Calculated properties

- NiTa2O6 (space group P42/mnm): r²SCAN+U shifted to the HSE06 gap refractive index in the long-wavelength limit 2.19, electronic part of the relative permittivity (ε$_{el}$) 4.78, RI at 589 nm 2.25, long-wavelength Δn 0.086, optical anisotropy Δn (589 nm) 0.088, V$_{d}$ 26
- GaSI (space group Pca21): r²SCAN shifted to the HSE06 gap with spin–orbit coupling refractive index in the long-wavelength limit 2.21, electronic part of the relative permittivity (ε$_{el}$) 4.90, RI at 589 nm 2.33, long-wavelength Δn 0.186, optical anisotropy Δn (589 nm) 0.226, V$_{d}$ 13
- Na$_{2}$SrMnBr$_{6}$ (space group R3): r²SCAN+U+rVV10 shifted to the HSE06 gap refractive index in the long-wavelength limit 1.77, electronic part of the relative permittivity (ε$_{el}$) 3.13, RI at 589 nm 1.80, long-wavelength Δn 0.003, optical anisotropy Δn (589 nm) 0.003, V$_{d}$ 33
- Cs$_{5}$NbO$_{4}$F$_{2}$ (space group Amm2): r²SCAN+rVV10 shifted to the HSE06 gap refractive index in the long-wavelength limit 1.67, electronic part of the relative permittivity (ε$_{el}$) 2.80, RI at 589 nm 1.70, long-wavelength Δn 0.007, optical anisotropy Δn (589 nm) 0.008, V$_{d}$ 47
- K3Sr2USe6 (space group C2/m): r²SCAN+rVV10 shifted to the HSE06 gap refractive index in the long-wavelength limit 2.19, electronic part of the relative permittivity (ε$_{el}$) 4.79, RI at 589 nm 2.36, long-wavelength Δn 0.075, optical anisotropy Δn (589 nm) 0.114, energy at which direct absorption first reaches 1 per micrometre 2.61 eV
- Ba$_{2}$AcUO$_{6}$ (space group P2$_{1}$/c): r²SCAN+U shifted to the HSE06 gap refractive index in the long-wavelength limit 1.96, electronic part of the relative permittivity (ε$_{el}$) 3.86, RI at 589 nm 2.00, long-wavelength Δn 0.019, optical anisotropy Δn (589 nm) 0.021, V$_{d}$ 38
- RbK2SbCl6 (space group R3): r²SCAN+rVV10 shifted to the HSE06 gap refractive index in the long-wavelength limit 1.74, electronic part of the relative permittivity (ε$_{el}$) 3.04, RI at 589 nm 1.80, long-wavelength Δn 0.019, optical anisotropy Δn (589 nm) 0.021, V$_{d}$ 19
- K$_{2}$Pb$_{3}$Br$_{8}$ (space group C2/m): r²SCAN+rVV10 shifted to the HSE06 gap refractive index in the long-wavelength limit 1.94, electronic part of the relative permittivity (ε$_{el}$) 3.75, RI at 589 nm 2.01, long-wavelength Δn 0.013, optical anisotropy Δn (589 nm) 0.017, V$_{d}$ 18
- AlCl3·6H2O (space group R-3c): r²SCAN+rVV10 shifted to the HSE06 gap refractive index in the long-wavelength limit 1.56, electronic part of the relative permittivity (ε$_{el}$) 2.42, RI at 589 nm 1.57, long-wavelength Δn 0.064, optical anisotropy Δn (589 nm) 0.066, V$_{d}$ 61 [observed: refractive index = 1.56 (trigonal, at 589 nm)]
- LaY$_{5}$N$_{6}$ (space group C2/m): r²SCAN shifted to the HSE06 gap refractive index in the long-wavelength limit 2.93, electronic part of the relative permittivity (ε$_{el}$) 8.56, RI at 589 nm 2.95, long-wavelength Δn 0.017, optical anisotropy Δn (589 nm) 0.077, energy at which direct absorption first reaches 1 per micrometre 1.29 eV
- Ag$_{2}$Se$_{2}$O$_{7}$ (space group C2/m): r²SCAN shifted to the HSE06 gap refractive index in the long-wavelength limit 1.98, electronic part of the relative permittivity (ε$_{el}$) 3.94, RI at 589 nm 2.10, long-wavelength Δn 0.095, optical anisotropy Δn (589 nm) 0.146, energy at which direct absorption first reaches 1 per micrometre 2.66 eV
- La$_{4}$Zr$_{3}$O$_{12}$ (space group P$\bar{1}$): r²SCAN shifted to the HSE06 gap refractive index in the long-wavelength limit 2.03, electronic part of the relative permittivity (ε$_{el}$) 4.12, RI at 589 nm 2.07, long-wavelength Δn 0.038, optical anisotropy Δn (589 nm) 0.041, V$_{d}$ 39
- ErSbO4 (space group P21/c): r²SCAN shifted to the HSE06 gap refractive index in the long-wavelength limit 1.94, electronic part of the relative permittivity (ε$_{el}$) 3.75, RI at 589 nm 1.97, long-wavelength Δn 0.044, optical anisotropy Δn (589 nm) 0.045, V$_{d}$ 41
- Al$_{2}$Te$_{5}$ (space group C2/m): r²SCAN+rVV10 shifted to the HSE06 gap refractive index in the long-wavelength limit 3.31, electronic part of the relative permittivity (ε$_{el}$) 11.0, RI at 589 nm 4.96, long-wavelength Δn 1.020, optical anisotropy Δn (589 nm) 3.720, energy at which direct absorption first reaches 1 per micrometre 1.88 eV
- C$_{11}$H$_{16}$N$_{4}$O (space group P$\bar{1}$): r²SCAN+rVV10 shifted to the HSE06 gap refractive index in the long-wavelength limit 1.74, electronic part of the relative permittivity (ε$_{el}$) 3.02, RI at 589 nm 1.78, long-wavelength Δn 0.327, optical anisotropy Δn (589 nm) 0.373, V$_{d}$ 28
- KHgAsO$_{4}$ (space group I$\bar{4}$): r²SCAN shifted to the HSE06 gap refractive index in the long-wavelength limit 1.71, electronic part of the relative permittivity (ε$_{el}$) 2.93, RI at 589 nm 1.76, long-wavelength Δn 0.055, optical anisotropy Δn (589 nm) 0.055, V$_{d}$ 20
- TlSmSe2 (space group R-3m): r²SCAN+rVV10 shifted to the HSE06 gap refractive index in the long-wavelength limit 2.76, electronic part of the relative permittivity (ε$_{el}$) 7.60, RI at 589 nm 3.04, long-wavelength Δn 0.061, optical anisotropy Δn (589 nm) 0.082, energy at which direct absorption first reaches 1 per micrometre 2.61 eV
- InCrSnCl$_{6}$ (space group P312): r²SCAN+U+rVV10 shifted to the HSE06 gap refractive index in the long-wavelength limit 2.10, electronic part of the relative permittivity (ε$_{el}$) 4.42, RI at 589 nm 2.38, long-wavelength Δn 0.040, optical anisotropy Δn (589 nm) 0.050, energy at which direct absorption first reaches 1 per micrometre 2.16 eV
- HgCrSbCl6 (space group P312): r²SCAN+U+rVV10 shifted to the HSE06 gap refractive index in the long-wavelength limit 2.01, electronic part of the relative permittivity (ε$_{el}$) 4.04, RI at 589 nm 2.35, long-wavelength Δn 0.008, optical anisotropy Δn (589 nm) 0.235, energy at which direct absorption first reaches 1 per micrometre 2.16 eV
- Na2TlYCl6 (space group R-3): r²SCAN+rVV10 shifted to the HSE06 gap refractive index in the long-wavelength limit 1.72, electronic part of the relative permittivity (ε$_{el}$) 2.94, RI at 589 nm 1.75, long-wavelength Δn 0.004, optical anisotropy Δn (589 nm) 0.005, V$_{d}$ 31
- SrZnPdF$_{6}$ (space group P312): r²SCAN shifted to the HSE06 gap refractive index in the long-wavelength limit 1.51, electronic part of the relative permittivity (ε$_{el}$) 2.29, RI at 589 nm 1.53, long-wavelength Δn 0.026, optical anisotropy Δn (589 nm) 0.028, V$_{d}$ 60
- ZnCoGeO4 (space group Cmcm): r²SCAN+U shifted to the HSE06 gap refractive index in the long-wavelength limit 1.94, electronic part of the relative permittivity (ε$_{el}$) 3.75, RI at 589 nm 1.98, long-wavelength Δn 0.075, optical anisotropy Δn (589 nm) 0.077, V$_{d}$ 28
- Zn$_{2}$GeSe$_{4}$ (space group I$\bar{4}$2m): r²SCAN shifted to the HSE06 gap refractive index in the long-wavelength limit 2.57, electronic part of the relative permittivity (ε$_{el}$) 6.61, RI at 589 nm 2.80, long-wavelength Δn 0.014, optical anisotropy Δn (589 nm) 0.001, energy at which direct absorption first reaches 1 per micrometre 2.59 eV
- KDy$_{2}$Cl$_{7}$ (space group P2$_{1}$/c): r²SCAN+rVV10 shifted to the HSE06 gap refractive index in the long-wavelength limit 1.77, electronic part of the relative permittivity (ε$_{el}$) 3.13, RI at 589 nm 1.80, long-wavelength Δn 0.030, optical anisotropy Δn (589 nm) 0.033, V$_{d}$ 42